non-crystalline InGaZnO4, Ga atom (bonded to 4 O; 2.83 Å from the defect) at interstitial H (charge +1; as a hydroxyl; nearest metals Ga at 2.4 Å, Zn at 2.5 Å, In at 2.7 Å, Ga at 2.8 Å and In at 3.1 Å) | HSE06 on r2SCAN geometries (remark: such values missed their lab check; a learned potential made the glass; the sign means little, as η is near 1) | ⁷¹Ga quadrupolar coupling constant C_Q: -16.2 MHz
SiO2 on the polar faces of 4H-SiC, Si atom (bonded to 4 C at 1.84 to 1.89 Å; 1.8 Å from the defect's centre; 1.4 Å into the 4H-SiC from the interface at the C face (000-1) of 4H-SiC) at a C dangling bond (backed by three Si) (charge 0; spin moment 1 μB; 0.9 Å into the 4H-SiC from the interface at the C face (000-1) of 4H-SiC) in a stack | HSE06 ΔSCF (remark: atoms' shifts narrowly missed their lab check; one small model of the interface; the mean of any spin-split line; the frozen core made Si's shifts 12% too large in test molecules) | Si 2p XPS chemical shift from the mean binding energy in the defect-free 4H-SiC interior: -0.02 eV